Calculated properties

GGA-PBEsol gives La_Si-V_Si pair in lanthanum disilicide in I4_1/amd (remark: the same calculation in r2SCAN missed its lab check on diffusion in compounds) an activation energy for migration within the ab plane of 2.66 eV, a Q⊥c (formation plus migration), stoichiometric crystal at 300 °C of 7.24 eV, an activation energy for basal migration, measured from the lowest-lying metastable configuration on the path of 1.80 eV, an activation energy for migration along [001] of 2.66 eV, an activation energy for diffusion along c (formation + migration), stoichiometric crystal at 300 °C of 7.24 eV and a diffusion barrier along [001] with the lowest metastable state along the pathway as the energy zero of 1.80 eV.
RPBE predicts that diffusion of the Ru self-interstitial along the Σ9 (221)[1-10] symmetric tilt grain boundary in CsCl-type RuAl (remark: not checked against measurements) has a ΔEm ([1-10]) of 0.29 eV.
r2SCAN meta-GGA predicts that Be migration by the interstitial mechanism in diamond-cubic Ge in Fd-3m (path: the lowest for long-range travel, charge +2) has an E_mig of 0.13 eV.
r2SCAN meta-GGA predicts that diffusion of the Al vacancy along the coincidence interface of RuAl(110) with Si-terminated 3C-SiC(111) (matched at 13:20 surface cells, rotated by 16.1°, SiC strained by 0.8% and -1.3%) (remark: this method missed its lab check; an idealized interface) has a ΔEm ([001]) of 2.79 eV and a ΔEm ([1-10]) of 2.79 eV.
RPBE predicts that C migration by the interstitial mechanism in rock-salt TiN in Fm-3m (path: the lowest for long-range travel) (remark: not checked against measurements) has an E_mig of 1.70 eV, an activation volume for migration (positive when the barrier increases with pressure) of -1.5 Å³, a strain derivative of the migration barrier for biaxial strain in the (001) plane (tensile positive), minimum over orientations of 25 meV/%, a dE_m/dε for in-plane biaxial strain, (001) plane (ε > 0 in tension, max. over orientations) of 44 meV/%, a minimum strain derivative of the migration barrier over orientations, uniaxial stress along [100] (tensile strain positive) of 10 meV/% and a maximum strain derivative of the migration barrier over orientations, uniaxial stress along [100] (tensile strain positive) of 26 meV/%.
RPBE predicts that the Si self-interstitial in iridium monosilicide in Pnma (remark: the same calculation in r2SCAN missed its lab check on diffusion in compounds; the perfect crystal would probably distort at 0 K; the crystal distorts easily, so it may depend on the cell) has a migration barrier along b of 0.51 eV and an activation energy for migration along [001] of 0.51 eV.
r2SCAN meta-GGA predicts that vacancy-mediated Re diffusion on the Mo sublattice in body-centered cubic molybdenum (path: the lowest for long-range travel) has an E_mig of 1.74 eV.
GGA-PBEsol predicts that V_Al-V_Re divacancy in Al6Re in Cmcm (remark: the same calculation in r2SCAN missed its lab check on diffusion in compounds; a lower path may exist; may depend on the cell's size) has an activation energy for migration along [001] of 2.79 eV and an activation energy for diffusion along c (formation + migration), stoichiometric crystal at 300 °C of 4.73 eV.